- W2FeSn (P2/m): r2SCAN meta-GGA density 13.14 g/cm³, energy above competing phases 75 meV/atom, cohesive energy 5.89 eV/atom, states at Fermi level 0.43 per eV per atom
- Cu₃Nb₂V₅ (P3̄m1, #164): r2SCAN meta-GGA density 7.48 g/cm³, energy above competing phases 71 meV/atom, cohesive energy 4.76 eV/atom, states at Fermi level 0.73 per eV per atom
- H₂Li₂P₂Zn₃ (Pmm2, #25): r2SCAN meta-GGA density 2.73 g/cm³, energy above competing phases 57 meV/atom, cohesive energy 2.49 eV/atom, states at Fermi level 0.07 per eV per atom
- InN₅W₂ (P3̄, #147): r2SCAN meta-GGA density 7.21 g/cm³, energy above competing phases 68 meV/atom, cohesive energy 5.59 eV/atom, states at Fermi level 0.04 per eV per atom
- CuNb₂O₆ (copper(II) niobate) (I4₁/amd, #141): r2SCAN meta-GGA density 5.04 g/cm³, cohesive energy 6.11 eV/atom; vs expt.: CuNb2O6 (phase not stated): density 5.6 g/cm³
- Al₂MnSn (Cmcm, #63): r2SCAN meta-GGA density 5.26 g/cm³, energy above competing phases 137 meV/atom, cohesive energy 3.48 eV/atom, states at Fermi level 0.39 per eV per atom
- AgCu₂Sn (Pmmn, #59): r2SCAN meta-GGA density 9.38 g/cm³, cohesive energy 3.40 eV/atom, states at Fermi level 0.257 per eV per atom
- TiSn3 (Cmce), no spin: r2SCAN meta-GGA density 6.65 g/cm³, cohesive energy 3.65 eV/atom, states at Fermi level 0.678 per eV per atom